Within r2SCAN+rVV10, C10H22Cl6Ga2Se2 (P-1) is found to have a shear modulus G of 5.2 GPa, an elastic modulus (E) of 13.6 GPa, a Poisson's ratio of 0.30, a volumetric mass density of 2.11 g/cm3, a modulus of hydrostatic compression of 10.8 GPa and an A^U of 3.1.